formula, space group, functional, volume [Å³/atom]
tetragonal Mn2Fe2NiPd2, I4mm, MACE-MPA-0 (machine-learned potential), 12.8